First-principles data

GAM run on HfSe8Sn2Zr (space group I-4m2) finished: E_form = -0.35 eV atom⁻¹
SOGGA run on LaYCuZn (space group F-43m), on the lattice of LaYAgZn finished: D(E) averaged from about 0.2 eV below to about 0.2 eV above E_F = 1.010 states/eV per atom, Fermi velocity averaged over the Fermi surface = 3.087 10⁵ m/s
CHGNet 0.3.0 (machine-learned potential) run on AlBV (space group Cmcm) finished: volume = 11.1 Å^3/atom
DFT (LDA) run on F6K2MgZn (space group Fm-3m) finished: volume = 12.2 Å^3/atom